r²SCAN+rVV10 gives CuSn₃O₄ [Pmm2, no. 25] an energy of formation of -1.2 eV per atom.